Simulation summary

1. ZnSnO3 [C2/m], at 3 GPa: PBE distance from Sn to its farthest first-shell neighbor 2.212 Å, volume strain εV -2.428 %
2. Sr2TiSnO6 [Pmm2, no. 25]: PBEsol distance from Sn to its farthest first-shell neighbor 2.052 Å